r2SCAN gives SnO (space group P213) (remark: with most of the surface rearranged) an average surface energy γ_avg of the Wulff particle of 0.39 J/m2, a flatness of the Wulff construction of 1, an elongation of the crystal's equilibrium form of 1, a sphericity Ψ of the equilibrium particle shape of 0.95 and an energy of formation for a particle 5 nanometres in size of -1.199 eV per atom.